Simulation summary

DFT (PBEsol) gives Ni₂Ir₂Pt in I4/mmm (wavelength: 633, thickness: 10) a spectrally averaged (400–700 nm) volume-normalised absorption of a small nanosphere in water of 9.6 μm² per μm³, a spectrally averaged (700–1350 nm) volume-normalised absorption of a small nanosphere in water of 1.8 μm² per μm³ and a mean interband contribution to Im ε between 800 and 2500 nm of 100.9. r2SCAN meta-GGA predicts that zeta-Mn₂N in Pbcn has a spectrally averaged (400–700 nm) volume-normalised absorption of a small nanosphere in water of 16.0 μm² per μm³. r²SCAN+rVV10 gives Sr2LaO3 in R-3m a spectrally averaged (400–700 nm) volume-normalised absorption of a small nanosphere in water of 4.8 μm² per μm³. DFT (PBEsol) predicts that Pr₂AlGe₄ in Pnma (wavelength: 633, thickness: 10) has a spectrally averaged (400–700 nm) volume-normalised absorption of a small nanosphere in water of 12.4 μm² per μm³, a spectrally averaged (700–1350 nm) volume-normalised absorption of a small nanosphere in water of 4.1 μm² per μm³ and a mean interband contribution to Im ε between 800 and 2500 nm of 44.1.